{"formula": "4H-SiC", "sg": "P63mc", "case": "As on Si's site next to F on C's site, 4H polytype, charge +1, spin 1/2, on the hexagonal site of Si and the quasi-cubic site of C, about C1 symmetry, nucleus: Si with 4 C at 1.88 to 1.89 Å, 2.94 Å from the atom with the most spin", "xc": "r2SCAN on HSE06 geometries", "remark": "the isotropic part lacks core polarization", "²⁹Si Fermi contact term [MHz]": -40.5, "anisotropic ²⁹Si hyperfine constant b (A∥ = a + 2b) [MHz]": -2.25}
{"formula": "α-quartz SiO2", "sg": "P3221", "case": "interstitial Ir, charge 0, spin 1/2, about C1 symmetry, nucleus: Si with 4 O at 1.61 to 1.63 Å, 2.67 Å from the atom with the most spin", "xc": "DD-PBE0 on HSE06 geometries", "remark": "the isotropic part lacks core polarization", "²⁹Si Fermi contact term [MHz]": -3.30, "anisotropic ²⁹Si hyperfine constant b (A∥ = a + 2b) [MHz]": -0.63}
{"formula": "elemental silicon", "case": "complex of substitutional Au and substitutional Ge, charge 0, spin 3/2, about C3v symmetry, nucleus: Si with 4 Si at 2.35 to 2.36 Å, 5.91 Å from the atom with the most spin, mean of 3 alike", "xc": "HSE", "remark": "the ground state is unsure; the isotropic part lacks core polarization", "²⁹Si Fermi contact term [MHz]": -7.40, "anisotropic ²⁹Si hyperfine constant b (A∥ = a + 2b) [MHz]": -1.54}
{"formula": "beta-trisilicon tetranitride", "case": "substitutional Pd on the Si site, charge 0, spin 1, about C1 symmetry, nucleus: Si with 4 N at 1.71 to 1.75 Å, 2.89 Å from the atom with the most spin", "xc": "PBEsol on HSE06 geometries", "remark": "the ground state is unsure; the isotropic part lacks core polarization", "²⁹Si Fermi contact term [MHz]": 4.74, "anisotropic ²⁹Si hyperfine constant b (A∥ = a + 2b) [MHz]": -0.46}